Simulation summary

When Bi_4/WC(0001)-W (clean surface, W-terminated) (not reacted with the substrate) is calculated with RPBE (remark: the same calculation in r2SCAN+rVV10 missed its lab check; a larger cell may hold a lower, longer shape), the total energy difference, heaped or upright configuration minus flat-lying configuration is 2.48 eV.
When a cluster of 4 Pd atoms on α-cristobalite SiO2(101) terminated by 2.4 OSi(CH3)3 and 2.4 OH groups per square nanometer (not reacted with the substrate) is calculated with GGA-PBEsol (remark: the same calculation in r2SCAN+rVV10 missed its lab check; may include a change of the surface itself; an atom lies within the surface; the flat form isn't level), the total energy difference, heaped or upright configuration minus flat-lying configuration is -0.30 eV.
When a supported Sn_3 cluster on the θ-TaN(0001) surface with a complete NH layer in the next N positions (not reacted with the substrate) is calculated with GGA-PBEsol (remark: the same calculation in r2SCAN+rVV10 missed its lab check; an idealized termination), the total energy difference, heaped or upright configuration minus flat-lying configuration is 0.21 eV.
When a 5-atom Mn cluster on TiN(111), with a full layer of O in the places of the next N (unreacted with the surface) is calculated with RPBE (remark: the same calculation in r2SCAN+rVV10 missed its lab check; an idealized termination), the total energy difference, heaped or upright configuration minus flat-lying configuration is -0.41 eV.
We ran r2SCAN+rVV10 on a 6-atom Mo cluster on clean h-La2O3(0001) (not reacted with the substrate) (remark: this method missed its lab check; the flat form isn't level) and found that its total energy difference, heaped or upright configuration minus flat-lying configuration is -0.51 eV.
We ran r2SCAN+rVV10 on Al_5 cluster on the clean RuO2(110) surface (not reacted with the substrate) (remark: this method missed its lab check; a larger cell may hold a lower, longer shape; rests on an intact structure that is metastable against reacting with the surface; the slab's magnetism may be an artefact; the flat form isn't level) and found that its total energy difference, heaped or upright configuration minus flat-lying configuration is 0.83 eV.
When a cluster of 6 Ag atoms on Mo(110) precovered with 0.5 ML of O at threefold sites in a (2×1) pattern (not reacted with the substrate) is calculated with r2SCAN+rVV10 (remark: this method missed its lab check; a larger cell may hold a lower, longer shape; the flat form isn't level), the total energy difference, heaped or upright configuration minus flat-lying configuration is 0.01 eV.
When Sb_4 adsorbed on pristine β-Si3N4(0001) (not reacted with the substrate) is calculated with GGA-PBEsol (remark: the same calculation in r2SCAN+rVV10 missed its lab check; the surface is metastable, as it has a lower form; the flat form isn't level), the total energy difference, heaped or upright configuration minus flat-lying configuration is -1.75 eV.
When a 4-atom Mg cluster on 4H-SiC(0001), with one H on each top Si atom (unreacted with the surface) is calculated with GGA-PBEsol (remark: the same calculation in r2SCAN+rVV10 missed its lab check; a larger cell may hold a lower, longer shape; the flat form may be barely stable, or a saddle), the total energy difference, heaped or upright configuration minus flat-lying configuration is -0.43 eV.
We ran GGA-PBEsol on a 4-atom Ru cluster on bare monoclinic WO3(001) (unreacted with the surface) (remark: the same calculation in r2SCAN+rVV10 missed its lab check; the flat form isn't level) and found that its total energy difference, heaped or upright configuration minus flat-lying configuration is 1.29 eV.
When Bi_6 cluster on the clean MgO(100) surface (not reacted with the substrate) is calculated with HSE06+D3(BJ)//r2SCAN+rVV10 (remark: the same calculation in r2SCAN+rVV10 missed its lab check; the flat form isn't level), the total energy difference, heaped or upright configuration minus flat-lying configuration is -1.46 eV.
We ran HSE06+D3(BJ)//r2SCAN+rVV10 on Sn_6 on bare Ge(100)-p(2×2) featuring buckled surface dimers, no passivation (not reacted with the substrate) (remark: the same calculation in r2SCAN+rVV10 missed its lab check; may include a change of the surface itself; a larger cell may hold a lower, longer shape; rests on an intact structure that is metastable against reacting with the surface; the flat form isn't level) and found that its total energy difference, heaped or upright configuration minus flat-lying configuration is 0.37 eV.
We ran GGA-PBEsol on a 4-atom Mn cluster on bare wurtzite ZnO(10-10) (unreacted with the surface) (remark: the same calculation in r2SCAN+rVV10 missed its lab check; rests on an intact structure that is metastable against reacting with the surface; the flat form isn't level) and found that its total energy difference, heaped or upright configuration minus flat-lying configuration is -0.02 eV.
When monolayer MoTe2 with an adsorbed Re_4 cluster (not reacted with the substrate) is calculated with r2SCAN+rVV10 (remark: this method missed its lab check; rests on an intact structure that is metastable against reacting with the surface; the flat form isn't level), the total energy difference, heaped or upright configuration minus flat-lying configuration is -0.89 eV.
We ran r2SCAN+rVV10 on Ti_5 cluster on the clean RuAl(110) surface (not reacted with the substrate) (remark: this method missed its lab check; the slab's magnetism may be an artefact) and found that its total energy difference, heaped or upright configuration minus flat-lying configuration is 3.04 eV.
When a 6-atom Re cluster on bare C54-TiSi2(001) (unreacted with the surface) is calculated with RPBE (remark: the same calculation in r2SCAN+rVV10 missed its lab check; rests on an intact structure that is metastable against reacting with the surface; the thin slab distorts; the surface is metastable, as it has a lower form), the total energy difference, heaped or upright configuration minus flat-lying configuration is -0.30 eV.
When monolayer MoSe2 with an adsorbed Pt_6 cluster (not reacted with the substrate) is calculated with HSE06+D3(BJ)//r2SCAN+rVV10 (remark: the same calculation in r2SCAN+rVV10 missed its lab check; the program warned about an electronic state), the total energy difference, heaped or upright configuration minus flat-lying configuration is -1.08 eV.
We ran GGA-PBEsol on a 3-atom Ir cluster on the bare m-ZrO2(-111) surface (not reacted with the substrate) (remark: the same calculation in r2SCAN+rVV10 missed its lab check; rests on an intact structure that is metastable against reacting with the surface) and found that its total energy difference, heaped or upright configuration minus flat-lying configuration is -0.81 eV.
When Re_4 cluster on the clean TiC(100) surface (not reacted with the substrate) is calculated with r2SCAN+rVV10 (remark: this method missed its lab check), the total energy difference, heaped or upright configuration minus flat-lying configuration is 3.11 eV.
When 2-atom Re nucleus on a substrate-free MoS2 monolayer with one S vacancy for every 16 top S sites (not reacted with the substrate) is calculated with rev-vdW-DF2 (remark: the same calculation in r2SCAN+rVV10 missed its lab check; only one of the forms has an atom in the vacancy; rests on an intact structure that is metastable against reacting with the surface; the flat form isn't level), the total energy difference, heaped or upright configuration minus flat-lying configuration is 2.84 eV.
We ran RPBE on a 4-atom Nb cluster on Ir(111) (unreacted with the surface) (remark: the same calculation in r2SCAN+rVV10 missed its lab check) and found that its total energy difference, heaped or upright configuration minus flat-lying configuration is 1.09 eV.
When a 2-atom Bi cluster on H-terminated Ru(0001), H in fcc sites at full monolayer coverage (not reacted with the substrate) is calculated with r2SCAN+rVV10 (remark: this method missed its lab check), the total energy difference, heaped or upright configuration minus flat-lying configuration is 2.47 eV.
When Sb_5/1T-PtSe2 (monolayer) (not reacted with the substrate) is calculated with GGA-PBEsol (remark: the same calculation in r2SCAN+rVV10 missed its lab check; the flat form isn't level), the total energy difference, heaped or upright configuration minus flat-lying configuration is -0.90 eV.
When Rh(111)-supported Pd5 cluster (not reacted with the substrate) is calculated with GGA-PBEsol (remark: the same calculation in r2SCAN+rVV10 missed its lab check), the total energy difference, heaped or upright configuration minus flat-lying configuration is 1.06 eV.
When a Zn cluster of 4 atoms on the Si(111) surface, each top Si site bearing a single CH3 (not reacted with the substrate) is calculated with rev-vdW-DF2 (remark: the same calculation in r2SCAN+rVV10 missed its lab check), the total energy difference, heaped or upright configuration minus flat-lying configuration is -0.30 eV.
We ran r2SCAN+rVV10 on Sb_6 cluster on the clean GaAs(110) surface (not reacted with the substrate) (remark: this method missed its lab check) and found that its total energy difference, heaped or upright configuration minus flat-lying configuration is -0.50 eV.
When Fe_3 cluster on the clean TaC(100) surface (not reacted with the substrate) is calculated with RPBE (remark: the same calculation in r2SCAN+rVV10 missed its lab check), the total energy difference, heaped or upright configuration minus flat-lying configuration is 1.68 eV.
We ran rev-vdW-DF2 on Sb_5 on hydroxylated monoclinic HfO2(-111), terminal OH density 2.3 nm⁻², bridging OH density 2.3 nm⁻² (not reacted with the substrate) (remark: the same calculation in r2SCAN+rVV10 missed its lab check) and found that its total energy difference, heaped or upright configuration minus flat-lying configuration is -1.62 eV.
We ran rev-vdW-DF2 on a 6-atom Zn cluster on a single sheet of h-BN (not reacted with the substrate) (remark: the same calculation in r2SCAN+rVV10 missed its lab check; a larger cell may hold a lower, longer shape) and found that its total energy difference, heaped or upright configuration minus flat-lying configuration is -0.16 eV.
When Sb_4 cluster on the clean ZrN(100) surface (not reacted with the substrate) is calculated with GGA-PBEsol (remark: the same calculation in r2SCAN+rVV10 missed its lab check), the total energy difference, heaped or upright configuration minus flat-lying configuration is 0.66 eV.
We ran rev-vdW-DF2 on a 5-atom Mg nanocluster on a bare rutile TiO2(110) support (not reacted with the substrate) (remark: the same calculation in r2SCAN+rVV10 missed its lab check; a larger cell may hold a lower, longer shape; the program warned about an electronic state; depends on the slab's thickness) and found that its total energy difference, heaped or upright configuration minus flat-lying configuration is -0.15 eV.
We ran r2SCAN+rVV10 on Re_5 cluster on the clean NiAl(110) surface (not reacted with the substrate) (remark: this method missed its lab check; the program warned about an electronic state) and found that its total energy difference, heaped or upright configuration minus flat-lying configuration is -0.27 eV.